GGA-PBEsol gives CsCl-type TlBr a calculated band-gap energy of 1.53 eV. Experimentally, it has a band gap of 2.8 eV. GGA-PBE predicts that ZrOS (P213) has a bulk modulus B$_0$ of 131 GPa. PBE+D3(BJ) predicts that Zn6S2Se3Te (Cm) (-3.6% uniaxial strain along [010]) has an electron effective mass of 0.12 m0. GGA-PBE predicts that NbIrGe (Pnma) has a N(E) within ~0.4 eV of E$_F$ of 0.488 states/eV per atom. GGA-PBEsol predicts that LiZrZn$_2$ (Fm-3m, #225) (at a pressure of 2 GPa) has a N(E) within ~0.2 eV of E$_F$ of 0.428 states/eV per atom and a mean Fermi velocity ⟨v$_F$⟩ of 5.640 10⁵ m/s. PBE+D3(BJ) predicts that ordered Zr$_{0.5}$Ti$_{0.5}$SSe (P3m1, #156) ((0001) in-plane biaxial strain of -4.5%) has a lowest optical-branch frequency at the BZ center (negative for an imaginary mode) of 38.10 cm⁻¹. GGA-PBEsol predicts that ordered NbAs$_{0.5}$P$_{0.5}$ (Imm2, #44) ((001) in-plane biaxial strain of -0.75%) has a N(E) within ~0.2 eV of E$_F$ of 0.173 states/eV per atom, an elastic strain energy of 2.054 meV/atom and a ⟨σ$_∥$⟩ (tension positive) of -2.613 GPa. MS2 predicts that a freestanding sheet of GeC (uniaxial ε = -0.8% along the shortest lattice translation) has a calculated lowest direct band-gap energy E$_{dir}$ of 2.311 eV.